Calculated properties

Calculations on monoclinic In6AuPd5 [P2/m, No. 10] with PET-OMAD-S (machine-learned potential) (remark: doubtful) yield a Hill-averaged shear modulus GH of 26.73 GPa, a Young's modulus E in the Hill approximation of 74.65 GPa, a ν (Hill average) of 0.396, a polycrystalline longitudinal sound velocity of 3.726 km/s, a transverse acoustic velocity vT in polycrystalline form of 1.544 km/s and an elastic-constant Debye temperature TD of 200.3 K.
Calculations on YSc2In3N6 [Cm] with SevenNet-0 (machine-learned potential) yield a Hill-averaged shear modulus GH of 80.33 GPa, a Young's modulus E in the Hill approximation of 207.4 GPa and a ν (Hill average) of 0.291.
With MACE-MPA-0 (machine-learned potential), we obtain for cubic SnHf3O8 [P-43m, No. 215] a Hill-averaged shear modulus GH of 43.67 GPa, a Young's modulus E in the Hill approximation of 123.0 GPa, a C11 of 362.2 GPa, a C12 of 154.5 GPa, a C44 of 22.25 GPa and a ν (Hill average) of 0.408.
Calculations on Sn2Zr3Se8 [C2/m] with PET-OMAD-S (machine-learned potential) yield a Hill-averaged shear modulus GH of 16.46 GPa, a Young's modulus E in the Hill approximation of 43.78 GPa, a ν (Hill average) of 0.330, a polycrystalline longitudinal sound velocity of 3.458 km/s, a transverse acoustic velocity vT in polycrystalline form of 1.743 km/s and an elastic-constant Debye temperature TD of 194.1 K.
With EAM (force field), we obtain for trigonal Al3Cu2Co [P3m1, No. 156] (remark: doubtful: it relaxed to a cell whose proportions differ from the given one's by over 8%) a Hill-averaged shear modulus GH of 31.40 GPa, a Young's modulus E in the Hill approximation of 84.48 GPa, a C11 of 140.1 GPa, a C12 of 67.42 GPa, a C13 of 62.10 GPa and a C33 of 156.5 GPa.
With DFT (PBEsol), we obtain for triclinic Al4In4AsP5Sb2 [P1, No. 1] a Hill-averaged shear modulus GH of 32.87 GPa, a Young's modulus E in the Hill approximation of 84.44 GPa, a highest zone-center phonon frequency of the computed cell of 419.6 cm-1, a formation energy referenced to the Cm phases of In2Al2P3Sb and In2Al2As3Sb of 5.175 meV atom⁻¹, a ν (Hill average) of 0.284 and an empirical-model Hv of 4.964 GPa.
Calculations on hexagonal AlZn3Ca2 [P6_3/mmc, No. 194] with PET-OMat-S (machine-learned potential) yield a Hill-averaged shear modulus GH of 27.51 GPa, a Young's modulus E in the Hill approximation of 69.03 GPa, a C11 of 78.70 GPa, a C12 of 30.95 GPa, a C13 of 27.72 GPa and a C33 of 92.19 GPa.
With PET-OMat-S (machine-learned potential), we obtain for rhombohedral Au3Sr [R-3m, No. 166] a Hill-averaged shear modulus GH of 15.76 GPa, a Young's modulus E in the Hill approximation of 43.20 GPa, a C11 of 113.4 GPa, a C12 of 70.65 GPa, a C13 of 28.82 GPa and a C33 of 62.42 GPa.
Calculations on trigonal TlPbCsCl6 [P312, No. 149] with DFT (PBEsol) yield a Hill-averaged shear modulus GH of 3.56 GPa, a Young's modulus E in the Hill approximation of 9.76 GPa, a C11 of 22.79 GPa, a C12 of 16.63 GPa and a C13 of 9.54 GPa.
Calculations on monoclinic AlGa2InO6 [C2/c, No. 15] with DFT (PBEsol) yield a Hill-averaged shear modulus GH of 72.95 GPa, a Young's modulus E in the Hill approximation of 191.8 GPa, a ν (Hill average) of 0.314, a polycrystalline longitudinal sound velocity of 6.892 km/s and a transverse acoustic velocity vT in polycrystalline form of 3.587 km/s.
With r2SCAN meta-GGA, we obtain for monoclinic Al2Ga2PSbAs2 [Pm, No. 6] a Hill-averaged shear modulus GH of 44.12 GPa, a Young's modulus E in the Hill approximation of 109.8 GPa, a formation energy referenced to the Pmm2 phases of Ga2Al2PAs3 and Ga2Al2PSb3 of 19.80 meV atom⁻¹, a ν (Hill average) of 0.244, an empirical-model Hv of 6.662 GPa and a polycrystalline longitudinal sound velocity of 5.470 km/s.
Calculations on orthorhombic Cd4SSe2Te [Amm2, No. 38] with r2SCAN meta-GGA yield a Hill-averaged shear modulus GH of 15.49 GPa, a Young's modulus E in the Hill approximation of 42.14 GPa, a ν (Hill average) of 0.360, a polycrystalline longitudinal sound velocity of 3.615 km/s, a transverse acoustic velocity vT in polycrystalline form of 1.688 km/s and an elastic-constant Debye temperature TD of 183.6 K.
Calculations on trigonal MoW9Ta2 [P-3m1, No. 164] with PET-MAD-S 1.6 (machine-learned potential) yield a Hill-averaged shear modulus GH of 109.8 GPa, a Young's modulus E in the Hill approximation of 281.6 GPa, a C11 of 362.4 GPa, a C12 of 141.9 GPa, a C13 of 143.0 GPa and a C33 of 357.6 GPa.
With DFT (PBEsol), we obtain for monoclinic CuAuK4P2 [C2/m, No. 12] a Hill-averaged shear modulus GH of 12.65 GPa, a Young's modulus E in the Hill approximation of 32.64 GPa, a highest zone-center phonon frequency of the computed cell of 339.8 cm-1, a ν (Hill average) of 0.290, a polycrystalline longitudinal sound velocity of 3.356 km/s and a transverse acoustic velocity vT in polycrystalline form of 1.825 km/s.
Calculations on MgHg3S3Se [R3m] with PET-MAD-S 1.6 (machine-learned potential) yield a Hill-averaged shear modulus GH of 14.45 GPa, a Young's modulus E in the Hill approximation of 39.72 GPa, a C11 of 76.11 GPa, a C12 of 43.00 GPa, a C13 of 37.97 GPa and a C33 of 84.12 GPa.
With PET-OMat-S (machine-learned potential), we obtain for tetragonal InCdZnCuS4 [I-4, No. 82] a Hill-averaged shear modulus GH of 25.15 GPa, a Young's modulus E in the Hill approximation of 66.57 GPa, a highest zone-center phonon frequency of the computed cell of 303.4 cm-1, a formation energy referenced to the I-42m phases of CuCd2InS4 and CuZn2InS4 of 0.667 meV atom⁻¹, a ν (Hill average) of 0.324 and a polycrystalline longitudinal sound velocity of 4.626 km/s.
With PET-OMat-S (machine-learned potential), we obtain for triclinic GaInSe2 [P-1, No. 2] a Hill-averaged shear modulus GH of 8.04 GPa, a Young's modulus E in the Hill approximation of 19.74 GPa, a highest zone-center phonon frequency of the computed cell of 266.5 cm-1, a ν (Hill average) of 0.228, a polycrystalline longitudinal sound velocity of 2.167 km/s and a transverse acoustic velocity vT in polycrystalline form of 1.286 km/s.
Calculations on tetragonal V2ScLaO8 [I-4m2, No. 119] with DFT (PBEsol) yield a Hill-averaged shear modulus GH of 41.99 GPa, a Young's modulus E in the Hill approximation of 113.5 GPa, a highest zone-center phonon frequency of the computed cell of 892.0 cm-1, a formation energy referenced to the I41/amd phases of LaVO4 and ScVO4 of 60.66 meV atom⁻¹, a ν (Hill average) of 0.352 and a polycrystalline longitudinal sound velocity of 6.524 km/s.
With PET-OMat-S+D3(BJ) (machine-learned potential), we obtain for Sn3Se2S4 [P-1] a Hill-averaged shear modulus GH of 20.67 GPa, a Young's modulus E in the Hill approximation of 52.36 GPa and a ν (Hill average) of 0.267.
Calculations on tetragonal AuAgCo4Zr6 [I4/mmm, No. 139] with EAM (force field) yield a Hill-averaged shear modulus GH of 38.51 GPa, a Young's modulus E in the Hill approximation of 105.1 GPa, a highest zone-center phonon frequency of the computed cell of 248.3 cm-1, a formation energy referenced to the P4/mmm phases of Zr3Co2Au and Zr3Co2Ag of -3.289 meV atom⁻¹, a ν (Hill average) of 0.365 and a polycrystalline longitudinal sound velocity of 4.617 km/s.
With PET-OMAD-S (machine-learned potential), we obtain for trigonal CuZnPt7 [P312, No. 149] a Hill-averaged shear modulus GH of 71.01 GPa, a Young's modulus E in the Hill approximation of 193.7 GPa, a highest zone-center phonon frequency of the computed cell of 200.6 cm-1, a formation energy referenced to the P-31m phases of Pt7Cu2 and Pt7Zn2 of -10.16 meV atom⁻¹, a ν (Hill average) of 0.364 and a polycrystalline longitudinal sound velocity of 4.171 km/s.
With MACE-MPA-0 (machine-learned potential), we obtain for monoclinic Mg6SSe5 [C2/m, No. 12] a Hill-averaged shear modulus GH of 42.73 GPa, a Young's modulus E in the Hill approximation of 104.5 GPa, a ν (Hill average) of 0.222, a polycrystalline longitudinal sound velocity of 5.535 km/s, a transverse acoustic velocity vT in polycrystalline form of 3.308 km/s and an elastic-constant Debye temperature TD of 399.6 K.
Calculations on Ag2AlGaSe4 [Pc] with PET-OMAD-S (machine-learned potential) yield a Hill-averaged shear modulus GH of 16.75 GPa, a Young's modulus E in the Hill approximation of 45.77 GPa, a highest zone-center phonon frequency of the computed cell of 354.6 cm-1, a formation energy referenced to the Pna21 phases of AgAlSe2 and AgGaSe2 of 1.506 meV atom⁻¹, a ν (Hill average) of 0.366 and a polycrystalline longitudinal sound velocity of 3.841 km/s.
Calculations on trigonal Sn2Sb2Se5 [P-3m1, No. 164] with rVV10 yield a Hill-averaged shear modulus GH of 24.51 GPa, a Young's modulus E in the Hill approximation of 61.61 GPa, a C11 of 83.06 GPa, a C12 of 25.26 GPa and a C13 of 28.84 GPa.